First-principles data

Task: estimate the ωB97M-V//ωB97X-D3(BJ) result for the gas-phase dissociative electron attachment e⁻ + Ta(O)H(OiPr)2 → TaO(OiPr)2⁻ + H (remark: not checked against measurements).
Answer: thermochemical onset at 0 K 2.48 eV

Q: What does r²SCAN-D4//ωB97X-D3(BJ) give for the gas-phase ion-pair formation e⁻ + MoCp(CO)2(NO) → MoCp(CO)(NO)⁻ + CO⁺ + e⁻ (remark: not checked against measurements)?
A: The thermochemical onset at 0 K is 14.71 eV.

Task: estimate the r²SCAN-D4//ωB97X-D3(BJ) result for dissociative electron ionisation of an isolated TaO(NH2)3 molecule into Ta(NH2)3⁺, atomic oxygen and 2 outgoing electrons (remark: not checked against measurements).
Answer: thermochemical onset at 0 K 13.98 eV

Task: estimate the CCSD(T)//ωB97X-D3(BJ) result for the gas-phase ion-pair dissociation e⁻ + C2H2 → C2H⁻ + H⁺ + e⁻ (parent molecule: acetylene) (remark: not checked against measurements).
Answer: thermochemical onset at 0 K 16.30 eV

Q: What does r²SCAN-D4//ωB97X-D3(BJ) give for the gas-phase dissociative ionization e⁻ + GaMe(NCO) → GaMe + NCO⁺ + 2 e⁻ (remark: not checked against measurements)?
A: The thermochemical onset at 0 K is 14.75 eV.

Q: What does ωB97M-V//ωB97X-D3(BJ) give for the gas-phase dissociative electron attachment e⁻ + SeHI → SeI⁻ + H (remark: not checked against measurements)?
A: The thermochemical onset at 0 K is 0.49 eV.

Task: estimate the r²SCAN-D4//ωB97X-D3(BJ) result for the gas-phase dissociative electron attachment e⁻ + InMe(OMe)2 → In(OMe)2 + CH3⁻ (remark: not checked against measurements).
Answer: thermochemical onset at 0 K 2.38 eV

Task: estimate the B2GP-PLYP-D3(BJ)//ωB97X-D3(BJ) result for FeCl(CO)3⁻ formation through loss of neutral CO in DEA to gaseous FeCl(CO)4 (remark: not checked against measurements; the double hybrid and the other functionals disagree; spin-contaminated).
Answer: thermochemical onset at 0 K -0.73 eV

Q: What does B2GP-PLYP-D3(BJ)//ωB97X-D3(BJ) give for the gas-phase ion-pair formation e⁻ + SiH3SiH → Si(SiH3)⁺ + H⁻ + e⁻ (remark: not checked against measurements)?
A: The thermochemical onset at 0 K is 10.19 eV.

Task: estimate the CCSD(T)//ωB97X-D3(BJ) result for the gas-phase dissociative electron attachment e⁻ + GeMeCl → GeCl⁻ + CH3 (remark: not checked against measurements).
Answer: thermochemical onset at 0 K 1.42 eV

Task: estimate the PBE0-D3(BJ)//ωB97X-D3(BJ) result for the gas-phase dissociative electron attachment e⁻ + ZnMe(NHtBu) → ZnMe + NHtBu⁻ (remark: not checked against measurements).
Answer: thermochemical onset at 0 K 2.60 eV

Q: What does CCSD(T)//ωB97X-D3(BJ) give for the gas-phase dissociative ionization e⁻ + GeMe2(OH)2 → GeMe(OH)2⁺ + CH3 + 2 e⁻ (remark: not checked against measurements)?
A: The thermochemical onset at 0 K is 10.40 eV.